Computed values

r²SCAN+rVV10 gives SiH3(NiPr2) on am-InGaZnO4 with a surface OH concentration of 6.9×10¹⁴ cm⁻² (non-dissociative adsorption, θ = 0.86 nm⁻²) (remark: one small patch, and a learned potential made the glass; the surface is metastable, as it has a lower form) a minimum H-bond length, surface O-H···N (H···acceptor distance) of 1.78 angstrom, a largest Δd(Si-N) on adsorption of 0.046 angstrom, a largest Δd(C-N) on adsorption of 0.021 angstrom and a largest Δd(Si-H) on adsorption of -0.011 angstrom.

rev-vdW-DF2 gives CH4* → CH3* + H* on Ru(0001) precovered with 13.8 CH/nm² (supercell area of 1.02 nm²) (remark: not checked against measurements) a ΔE_r (each adsorbed species calculated separately) of 1.58 eV.

optB88-vdW//r²SCAN+rVV10 predicts that the reaction Mo(NtBu)2(NMe2)2 → Mo(NtBu)(NMe2)2* + NtBu* (Mo(NtBu)2(NMe2)2 = bis(tert-butylimido)bis(dimethylamido)molybdenum) at a full inhibitor layer of butanal (bound by butanal → C4H7O* + ½ H2; 5.9 per nm²) on clean Mo(110) (surface cell area 1.54 nm²) (remark: not checked against measurements; a structure isn't fully relaxed; a surface atom is drawn up, over an unknown barrier; from a constrained structure, not a true saddle; its electronic state is in doubt; the inhibitors move aside, over an unknown barrier) has an E_TS − E(separated reactants) of 5.03 eV, a transition-state energy relative to the adsorbed state of 5.97 eV and an increase in TS energy caused by the inhibitor, relative to the uninhibited surface, each at its best site of 9.26 eV.

transition-state theory on HSE06-D3(BJ)//r²SCAN+rVV10 predicts that the reaction C3H8(g) → CH(CH3)2* + H* (dissociative adsorption; CH(CH3)2 goes to the Ga rest atom and H to the Ga adatom) at an adatom and the nearest rest atom (bare Ga and bare Ga) on clean GaN(0001) surface with gallium adatoms in a (2×2) arrangement (1.05 nm² supercell) (remark: r2SCAN+rVV10 missed its lab check on barriers) has a log10 r (r in s⁻¹ per free site), from the gas phase at 1 Torr and 700 °C of -3.3, a log10 r (r in s⁻¹ per free site), from the gas phase at 1 Torr and 900 °C of -2.3, a log10 r (r in s⁻¹ per free site), from the gas phase at 1 Torr and 1100 °C of -1.5, a common logarithm of the rate constant in s⁻¹ for the adsorbed reactant to cross the barrier at 700 °C of 5.2, a common logarithm of the rate constant in s⁻¹ for the adsorbed reactant to cross the barrier at 900 °C of 6.4 and a common logarithm of the rate constant in s⁻¹ for the adsorbed reactant to cross the barrier at 1100 °C of 7.3.